Relaxed structures from a DFT study of the gas-phase protolysis SiCl(CH3)2(NH2) + NH3 → SiCl(CH3)(NH2)2 + CH4

They can include metastable forms and fragments. Learned potentials proposed many of the starting structures.

A free molecule (2 C, 1 Cl, 8 H, 1 N and 1 Si atoms, singlet), relaxed in ωB97X-D3(BJ):
13
pbc="F F F"
C -0.451 -0.495 1.584
H -0.08 0.362 2.167
H -0.018 -1.416 2.006
H -1.543 -0.556 1.7
Si 0.004 -0.314 -0.206
C -0.675 1.21 -1.019
H -0.311 2.116 -0.509
H -1.775 1.205 -0.989
H -0.369 1.259 -2.076
N 1.71 -0.319 -0.356
H 2.252 -1.013 0.136
H 2.133 -0.106 -1.247
Cl -0.876 -1.933 -1.192

A free molecule (1 C, 1 Cl, 7 H, 2 N and 1 Si atoms, singlet), relaxed in ωB97X-D3(BJ):
12
pbc="F F F"
C 0.409 -1.3 -0.835
H -0.179 -1.479 -1.748
H 1.443 -1.058 -1.126
H 0.42 -2.236 -0.253
Si -0.336 0.087 0.149
N 0.583 0.272 1.573
H 0.353 1.003 2.229
H 0.977 -0.533 2.036
N -0.454 1.622 -0.583
H -1.254 1.887 -1.132
H 0.361 2.185 -0.767
Cl -2.323 -0.45 0.457
